DFT results

* Ga2V3O8 (C2/c, #15): r²SCAN+U O a-axis RMS displacement at 298 K 0.072 Å, b-axis RMS displacement of O at 298 K 0.076 Å, O c-axis RMS displacement at 298 K 0.072 Å
* ZrSnTe (P4/nmm, #129): DFT-r2SCAN Zr c-axis RMS displacement at 298 K 0.066 Å, u_rms,⊥c(Zr, 298 K) 0.076 Å, Sn c-axis RMS displacement at 298 K 0.081 Å, u_rms,⊥c(Sn, 298 K) 0.072 Å, Te c-axis RMS displacement at 298 K 0.072 Å, u_rms,⊥c(Te, 298 K) 0.078 Å
* Nb2PS10 (P21212, #18): r²SCAN+rVV10 Nb a-axis RMS displacement at 298 K 0.082 Å, b-axis RMS displacement of Nb at 298 K 0.107 Å, Nb c-axis RMS displacement at 298 K 0.123 Å, P a-axis RMS displacement at 298 K 0.100 Å, b-axis RMS displacement of P at 298 K 0.129 Å, P c-axis RMS displacement at 298 K 0.126 Å
* AgInGeSe4 (I-4, #82): r²SCAN+rVV10 Se c-axis RMS displacement at 298 K 0.139 Å, u_rms,⊥c(Se, 298 K) 0.126 Å
* Nd4N2Se3 (C2/c): DFT-r2SCAN Nd a-axis RMS displacement at 298 K 0.081 Å, b-axis RMS displacement of Nd at 298 K 0.078 Å, Nd c-axis RMS displacement at 298 K 0.089 Å, N a-axis RMS displacement at 298 K 0.084 Å, b-axis RMS displacement of N at 298 K 0.081 Å, N c-axis RMS displacement at 298 K 0.089 Å
* VO(SeO3)·H2O (P-1, #2): r²SCAN+U+rVV10 Se a-axis RMS displacement at 298 K 0.091 Å, b-axis RMS displacement of Se at 298 K 0.096 Å, Se c-axis RMS displacement at 298 K 0.079 Å, O a-axis RMS displacement at 298 K 0.118 Å, b-axis RMS displacement of O at 298 K 0.115 Å, O c-axis RMS displacement at 298 K 0.114 Å
* copper oxyselenite-II: DFT-r2SCAN Cu a-axis RMS displacement at 298 K 0.092 Å, b-axis RMS displacement of Cu at 298 K 0.081 Å, Cu c-axis RMS displacement at 298 K 0.090 Å, Se a-axis RMS displacement at 298 K 0.088 Å, b-axis RMS displacement of Se at 298 K 0.082 Å, Se c-axis RMS displacement at 298 K 0.095 Å
* PrB2O4Cl (P-1, #2): DFT-r2SCAN O a-axis RMS displacement at 298 K 0.076 Å, b-axis RMS displacement of O at 298 K 0.074 Å, O c-axis RMS displacement at 298 K 0.125 Å, Cl a-axis RMS displacement at 298 K 0.141 Å, b-axis RMS displacement of Cl at 298 K 0.106 Å, Cl c-axis RMS displacement at 298 K 0.096 Å
* Ca6TeSe5 (C2/m, #12): r²SCAN+rVV10 Ca a-axis RMS displacement at 298 K 0.098 Å, b-axis RMS displacement of Ca at 298 K 0.098 Å, Ca c-axis RMS displacement at 298 K 0.098 Å, Te a-axis RMS displacement at 298 K 0.089 Å, b-axis RMS displacement of Te at 298 K 0.090 Å, Te c-axis RMS displacement at 298 K 0.090 Å
* Zn3MnFe8O16 (P-4m2): r²SCAN+U Zn c-axis RMS displacement at 298 K 0.074 Å, u_rms,⊥c(Zn, 298 K) 0.073 Å, Mn c-axis RMS displacement at 298 K 0.072 Å, u_rms,⊥c(Mn, 298 K) 0.072 Å, Fe c-axis RMS displacement at 298 K 0.068 Å, u_rms,⊥c(Fe, 298 K) 0.068 Å
* HfPdGa (P-62c, #190): DFT-r2SCAN Hf c-axis RMS displacement at 298 K 0.071 Å, u_rms,⊥c(Hf, 298 K) 0.075 Å, Pd c-axis RMS displacement at 298 K 0.099 Å, u_rms,⊥c(Pd, 298 K) 0.071 Å, Ga c-axis RMS displacement at 298 K 0.095 Å, u_rms,⊥c(Ga, 298 K) 0.086 Å
* CaPtF6 (P-31c): DFT-r2SCAN Ca c-axis RMS displacement at 298 K 0.106 Å, u_rms,⊥c(Ca, 298 K) 0.123 Å, Pt c-axis RMS displacement at 298 K 0.090 Å, u_rms,⊥c(Pt, 298 K) 0.106 Å, F c-axis RMS displacement at 298 K 0.145 Å, u_rms,⊥c(F, 298 K) 0.147 Å